Computed values

According to HSE, interstitial C near the interface of nitrided SiO2 on 4H-SiC(11-20) (2.3 Å into the 4H-SiC from interface 2, bonded to 1 C + 1 N + 1 Si at charge +2, bonded to 4 Si at charge -1) (remark: one site in one model; its depth differs with its charge) has a net spin polarization N↑ − N↓ in charge state +2 of 0.00 Bohr magnetons, a C–N bond length, the shortest bond of the C atom, in charge state +2 of 1.326 Å and an IAO partial charge on C (charge state +2) of -0.06 e.
According to HSE, the O interstitial at SiO2/polar GaN interfaces (0.2 Å into the GaN from interface 1, the Ga face, (0001), of GaN against SiO2, bonded to 4 Ga at charge +2, bonded to 3 Ga at charge -2) (remark: one site in one model; its depth differs with its charge) has a net spin polarization N↑ − N↓ in charge state -2 of 0.00 Bohr magnetons, an O–Ga bond length, the shortest bond of the O atom, in charge state -2 of 1.775 Å and an IAO partial charge on O (charge state -2) of -0.79 e.